Simulation summary

Calculations on NH4ZnBr3 [P1] with r2SCAN+rVV10 yield an average Bader volume of N of 16.5 Å3, an average Bader volume of H of 3.2 Å3, an average Bader volume of Zn of 13.7 Å3 and an average Bader volume of Br of 40.4 Å3.